Simulation summary

compound  case  method  remark  result
pristine Mo(110)  reaction MoF6 → MoF4* + F* + F* (in which further bonds part too), 1.12 nm² cell, gas at 10 Pa  transition-state theory on r²SCAN+rVV10  this method missed its lab check on sticking probabilities; with estimated vibrations  log10(A / s⁻¹) for the reaction from the adsorbed state at 250 °C 12.6; log k (base 10, k in s⁻¹) for the surface reaction from the adsorbed state at 250 °C 12.2
Cu2O(100) with 5.6 bridging OH per nm² (a model of copper's native oxide)  reaction Ru(chd)(CO)3 → C9H7O3Ru* + H* (by C-H scission; Ru(chd)(CO)3 = tricarbonyl(1,3-cyclohexadiene)ruthenium), 1.43 nm² cell, gas at 10 Pa  transition-state theory on r²SCAN+rVV10  this method missed its lab check on sticking probabilities; a lower path may exist; with estimated vibrations  log10(A / s⁻¹) for the reaction from the adsorbed state at 250 °C 12.1; log k (base 10, k in s⁻¹) for the surface reaction from the adsorbed state at 250 °C -5.2
pristine W(110)  reaction HfCp(OMe)3 → Hf(C5H5)(OMe)2* + OMe* (HfCp(OMe)3 = (cyclopentadienyl)trimethoxohafnium) at a full inhibitor layer of bis(dimethylamino)dimethylsilane (bound by SiMe2(NMe2)2 → SiC4H12N* + C2H6N*; 1.3 per nm²), 1.48 nm² cell, gas at 10 Pa  transition-state theory on r²SCAN+rVV10  not checked against measurements; a spectator ligand has slipped on or left its metal; an unconfirmed saddle; the inhibitors move aside, over an unknown barrier; with estimated vibrations  log10(A / s⁻¹) for the reaction from the adsorbed state at 250 °C 8.2; log k (base 10, k in s⁻¹) for the surface reaction from the adsorbed state at 250 °C -10.2
clean C54-TiSi₂(001)  reaction Ru(EtCp)(NC4H4) → Ru(EtCp)* + NC4H4* (Ru(EtCp)(NC4H4) = (ethylcyclopentadienyl)(pyrrolyl)ruthenium), 1.57 nm² cell, gas at 10 Pa  transition-state theory on r²SCAN+rVV10  this method missed its lab check on sticking probabilities; a higher saddle may lie on the way; the adsorbed molecule has a nearly broken bond; the slab has a lower form  log10(A / s⁻¹) for the reaction from the adsorbed state at 250 °C 13.3; log k (base 10, k in s⁻¹) for the surface reaction from the adsorbed state at 250 °C 8.0
pristine Cu(111)  reaction [C5H4N]* + HfI4 → I* + [C5H4N]HfI3* at a full inhibitor layer of pyridine (bound by pyridine → C5H4N* + ½ H2; 4.7 per nm²), 1.48 nm² cell, gas at 10 Pa  transition-state theory on r²SCAN+rVV10  not checked against measurements; a higher saddle may lie on the way; from a constrained structure, not a true saddle; with estimated vibrations  log10(A / s⁻¹) for the reaction from the adsorbed state at 250 °C 12.7; log k (base 10, k in s⁻¹) for the surface reaction from the adsorbed state at 250 °C -10.5
a-WO₃ surface (4.1 OH nm⁻²) representing the native oxide of tungsten  reaction Ru(tmm)(CO)3 → Ru(tmm)(CO)2* + CO (Ru(tmm)(CO)3 = tricarbonyl(trimethylenemethane)ruthenium) at a full inhibitor layer of butylphosphonic acid (bound by BuPO3H2 + OH* → PC4H10O3* + H2O; 1.4 per nm²), less one molecule per cell,, 1.46 nm² cell, gas at 10 Pa  transition-state theory on r²SCAN+rVV10  not checked against measurements; an unconfirmed saddle; one patch of a glass that a learned potential made; with estimated vibrations  log10(A / s⁻¹) for the reaction from the adsorbed state at 250 °C 13.0; log k (base 10, k in s⁻¹) for the surface reaction from the adsorbed state at 250 °C -2.1
pristine Ru(0001)  reaction [C2H5S]* + Ru(EtCp)2 → EtCp* + [C2H5S]Ru(EtCp) (Ru(EtCp)2 = bis(ethylcyclopentadienyl)ruthenium) at a full inhibitor layer of diethyl disulfide (bound by Et2S2 → 2 C2H5S*; 2.5 per nm²), 1.57 nm² cell, gas at 10 Pa  transition-state theory on r²SCAN+rVV10  not checked against measurements; from a constrained structure, not a true saddle; with estimated vibrations  log10(A / s⁻¹) for the reaction from the adsorbed state at 250 °C 12.8; log k (base 10, k in s⁻¹) for the surface reaction from the adsorbed state at 250 °C -23.8
amorphous Al₂O₃ surface with an OH density of 7.2 nm⁻²  reaction O-[C3H9Si]* + MoO2Cl2 → O-MoOCl2(O[C3H9Si])* at a full inhibitor layer of (dimethylamino)trimethylsilane (bound by SiMe3(NMe2) + H* → SiC3H9* + C2H7N; 2.7 per nm²), less one molecule per cell,, 1.11 nm² cell, gas at 10 Pa  transition-state theory on r²SCAN+rVV10  not checked against measurements; from a constrained structure, not a true saddle; one patch of a glass that a learned potential made; the slab has a lower form; with estimated vibrations  log10(A / s⁻¹) for the reaction from the adsorbed state at 400 °C 13.2; log k (base 10, k in s⁻¹) for the surface reaction from the adsorbed state at 400 °C 0.5
pristine Co(0001)  reaction MoO2Br2 → MoOBr2* + O*, 0.84 nm² cell, gas at 10 Pa  transition-state theory on r²SCAN+rVV10  this method missed its lab check on sticking probabilities; from a constrained structure, not a true saddle; the adsorbed molecule has a nearly broken bond; with estimated vibrations  log10(A / s⁻¹) for the reaction from the adsorbed state at 250 °C 11.9; log k (base 10, k in s⁻¹) for the surface reaction from the adsorbed state at 250 °C 4.9
bare TiN(100)  reaction Ru(tmm)(CO)3 → C7H5O3Ru* + H* (by C-H scission, with the H going to the surface's N; Ru(tmm)(CO)3 = tricarbonyl(trimethylenemethane)ruthenium), 1.16 nm² cell, gas at 10 Pa  transition-state theory on r²SCAN+rVV10  this method missed its lab check on sticking probabilities; with estimated vibrations  log10(A / s⁻¹) for the reaction from the adsorbed state at 250 °C 12.7; log k (base 10, k in s⁻¹) for the surface reaction from the adsorbed state at 250 °C -5.1
amorphous HfO₂ surface with an OH density of 6.7 nm⁻²  reaction MoCl5 → MoCl4* + Cl* at a full inhibitor layer of butylphosphonic acid (bound by BuPO3H2 + OH* → PC4H10O3* + H2O; 3.3 per nm²), 1.19 nm² cell, gas at 10 Pa  transition-state theory on r²SCAN+rVV10  not checked against measurements; an unconfirmed saddle; one patch of a glass that a learned potential made; with estimated vibrations  log10(A / s⁻¹) for the reaction from the adsorbed state at 400 °C 10.7; log k (base 10, k in s⁻¹) for the surface reaction from the adsorbed state at 400 °C 3.8
amorphous SiO₂ surface with an OH density of 4.1 nm⁻²  reaction GeH4 → GeH3* + H* (with the H going to the surface's O, opening one of the surface's Si-O bonds), 1.45 nm² cell, gas at 10 Pa  transition-state theory on r²SCAN+rVV10  this method missed its lab check on sticking probabilities; one patch of a glass that a learned potential made; the reference surface relaxed to a lower form; the slab has a lower form; with estimated vibrations  log10(A / s⁻¹) for the reaction from the adsorbed state at 250 °C 11.3; log k (base 10, k in s⁻¹) for the surface reaction from the adsorbed state at 250 °C -11.1